Calculated properties

Calculations on an O atom (bonded to 1 In, 2 Ga and 1 Zn; to 1 In and 2 Ga without the defect; 3.38 Å from the defect) at an O vacancy holding two H (charge +2; as one H on metal and a hydroxyl; the missing O was bonded to 1 Ga and 2 Zn; nearest metals Ga at 2.1 Å, Zn at 2.2 Å, Zn at 2.5 Å, Zn at 3.3 Å and Ga at 3.9 Å) in amorphous InGaZnO$_{4}$ with a low mass density of 5.53 g cm⁻³ with DFT-r2SCAN (remark: such values missed their lab check; a learned potential made the glass) yield a nuclear quadrupole coupling constant C_Q of ¹⁷O of -2.62 MHz and an asymmetry η$_{Q}$ of the quadrupole coupling tensor of 0.84.

Calculations on the reaction OH(surface) + HCl(g) → Cl(surface) + H2O(g) on α-cristobalite SiO$_{2}$(101) hydroxylated with 4.9 single silanols per nm², with Cl in place of 2.5 OH per nm² (A = 1.63 nm² per surface cell) with RPBE//r²SCAN+rVV10 (remark: not checked against measurements) yield an average reaction energy from zero to this coverage of 0.14 eV and an avg. reaction energy, initial coverage 1.2 nm⁻², final coverage as stated of 0.14 eV.

Calculations on a free-standing (100) film of 6 cation layers cut from tetragonal (P42/nmc) HfO2 (indexed on a 3.6 × 3.6 × 5.2 Å cell, bare) with one-shot HSE06 on r²SCAN+rVV10 orbitals and geometries (remark: not checked against measurements; the film left that phase as it relaxed, and what it became depends on the search; the k-mesh can miss a band edge) yield an ionization energy averaged over both surfaces of 6.74 eV, an average electron affinity (EA) of the top and bottom surfaces of 1.30 eV and a theoretical VBM–CBM gap (counting any surface states) of 5.4 eV.

With r²SCAN+rVV10//rev-vdW-DF2, we obtain for CH$_{2}$C(O)CHCC(C)CC* dissociation to CHC(O)CHCC(C)CC* + H* at the (10$\bar{1}$1) surface of ruthenium (remark: the same calculation in rev-vdW-DF2 missed its lab check) an activation energy from the adsorbed reactant of 0.54 eV.